First-principles data

Compound	Space group	Method	Volume [A^3/atom]
NiNa3H5	I4mm	r²SCAN	10.8
CeLi2F6	P-31m	r²SCAN	11.9